DFT results

(101) face of alpha-cristobalite SiO2 carrying 4.9 hydroxyls per square nanometre as single silanols, O atom (in C4H13N2OZr; bonded to H and Zr; accepting an H bond from O) of the adsorbed product of the step O-Zr(NMe2)3* + H2O → O-Zr(NMe2)2(OH)* + HNMe2 (earlier: Zr(NMe2)4 binds at O-H and loses NMe2 as HNMe2), areal coverage of 0.61 per square nanometer by HSE06 ΔSCF on r²SCAN+rVV10 geometries (remark: its lab check passed, but had no case like this; the product may have lower forms) => oxygen 1s ionisation energy referred to the adsorbate-free surface's vacuum level after calibration against a single measured line 537.37 eV, EB(O 1s) − EB(substrate O 1s) -0.59 eV
CHNH2/Ru(10-15) adsorption system by rev-vdW-DF2 (remark: this method missed its lab check) => ΔEf (vs. CH4(g), NH3(g), H2(g)) 0.32 eV
amorphous GaZnO_x (Ga/Zn = 5/1), Zn atom (neighbours O at 1.91, 1.94, 1.98 and 2.04 Å; nearest metal Ga at 3.11 Å), quenched structure 1, no defects by LAK ΔSCF on r²SCAN geometries (remark: not checked against measurements; a learned potential made the glass) => Zn 2p XPS binding energy shift vs. the mean over Zn atoms in the defect-free film -0.23 eV
H interstitial in amorphous In2O3, Δμ = 0 relative to ½H2, EF = CBM, sample 2 with 180 atoms by HISS (remark: a learned potential made the glass; not checked against measurements; includes a lasting rearrangement of the glass) => energy of formation at the most favourable site as a hydroxyl group with two neighbouring trapped electrons (charge -1) 0.62 eV
gas-phase dissociative attachment (e + BCl2(NSi2H6) → NSi2H6⁻ + BCl2) by ωB97M-V//ωB97X-D3(BJ) (remark: not checked against measurements) => reaction threshold energy from thermochemistry at 0 K 2.93 eV
wet-etch step in which HF and H3O⁺ in water jointly break the Zr-O bond of the ZrO2 cluster model Zr(OH)3-OZr(OH)3, explicit solvation by 3 extra waters, 1 molar etchant in preassociated form, bond from metal to entering group formed first by LC-ωPBE-D3(BJ)/SMD//B3LYP-D4 (remark: this method missed its lab check; includes the metal's uptake of water; the metal may hold too few waters; forms with a further bridge, which can be much lower, were left out) => Gibbs free energy of association of the separated reactants into the reactant complex at 25 °C -125.5 kJ/mol, ΔG_TS1 relative to the sum of the isolated reactants (Zr–F bond making, T = 25 °C) -93.8 kJ/mol, Gibbs energy with respect to the infinitely separated reactants of the intermediate with the bond intact and a new group other than water coordinated to the metal at 25 °C -175.8 kJ/mol, Gibbs free energy of TS2 (Zr–O bond cleavage) relative to the separated reactants at 25 °C -126.4 kJ/mol, ΔGPC relative to isolated reactants (T = 25 °C) -134.7 kJ/mol
TiSi (Pnma), interstitial N by DFT-PBEsol (remark: not checked against measurements) => formation energy relative to the most stable N site in the extreme Ti-rich limit, where a native defect has zero formation energy 1.77 eV, formation energy relative to the most stable N site in the extreme Si-rich limit, where a native defect has zero formation energy 0.00 eV, formation energy relative to the most stable N site, at the midpoint of the chemical potential range 0.10 eV
gaseous IrI, name: iridium monoiodide by ωB97M-V without VV10//ωB97X-D3(BJ) => μ 2.97 D
InGaZnO4:Zr (R3m, 25% substitution on the In site, [Zr] = 3.1×10²¹ cm⁻³), ordered uncharged dopants in a crystal with separate gallium and zinc layers, r2SCAN-optimized lattice of the undoped material, spin-orbit effects ignored by HSE06 on r²SCAN geometries (remark: this method missed its lab check) => theoretical shift in band-gap energy when the undoped host is given as many electrons, balanced by a uniform positive background charge -0.244 eV, blue shift of the absorption edge of the undoped host at the same electron concentration in jellium 1.878 eV, m*_opt (undoped host + jellium, same electron concentration) 0.610 mₑ, unscreened free-carrier plasma energy of the undoped crystal with as many electrons and a uniform neutralising background 2.63 eV
TaSi2 (tantalum disilicide) (P6222, #180), vacancy-mediated Ag diffusion, on the Si sublattice, in a pair with one Si vacancy by PBEsol on r²SCAN geometries (remark: not checked against measurements; activation energies built on it missed their lab check) => Em along [001] 0.89 eV, upper bound on the migration barrier for three-dimensional diffusion 1.11 eV, peak energy of the highest impurity–vacancy exchange step, measured from the most strongly bound impurity–vacancy pair 0.71 eV
adsorbed layer of O atoms on N/Ti-terminated TiN(100), 1.07 nm² of surface per periodic cell by optB88-vdW//rev-vdW-DF2 (remark: not checked against measurements) => average formation energy per adsorbate with respect to O2 gas, 0.9 adsorbates/nm² -3.21 eV, average formation energy per adsorbate with respect to O2 gas, 3.7 adsorbates/nm² -2.95 eV, average formation energy per adsorbate with respect to O2 gas, 5.6 adsorbates/nm² -2.73 eV
ionization of neutral La(OH)3(H2O)4 in water yielding the La(OH)4(H2O)⁻ anion, H⁺ and 2 H2O by PBE0-D3(BJ)/SMD//B3LYP-D4 with no outer waters and a literature proton hydration energy (remark: the same calculation in ωB97M-V/SMD missed its lab check; the method's mean absolute error on like measurements is 4.1 log units) => −log Ka at 25 °C 12.3
wurtzite-structure GaN with 8.33% of its cation sites occupied by B, (0001)-oriented film at -3% biaxial strain, single Ga44B4N48 special quasirandom structure by DFT-r2SCAN (remark: not checked against measurements) => piezoelectrically stiffened longitudinal sound velocity along the c axis 8.48 km/s
O-site Cl dopant in low-density a-InGaZnO4 (5.24 g/cc), charge -1, as a chloride ion, with two electrons trapped near it, with Cl bonded to Zn at 2.49 Å, In at 2.70 Å by DFT-r2SCAN (remark: a learned potential made the glass; the ion has left its site, so it's more like an interstitial near a neutral vacancy; in a larger cell the conduction band may take its electrons) => highest harmonic vibrational frequency of the defect atoms (host fixed) 245 cm-1, net charge on that Cl (Bader partitioning) -0.70 e
gas-phase dissociation Ga(vinyl)2 → Ga(vinyl) + C2H3 by B2GP-PLYP-D3(BJ)//ωB97X-D3(BJ) (remark: not checked against measurements) => bond dissociation energy (BDE) at 0 K 1.79 eV
amorphous MoO3 with 4.1 OH/nm² (model of the native oxide on Mo), HfCl4 adsorbed on a full inhibitor layer of 3-hexyne (bound by hexyne + H* → C6H11*; 2.7 per nm²), less one molecule per cell,, cell footprint 1.46 nm² by HSE06-D3(BJ)//r²SCAN+rVV10 (remark: not checked against measurements; one patch of a glass that a learned potential made) => non-dissociative adsorption energy (negative if bound) -1.07 eV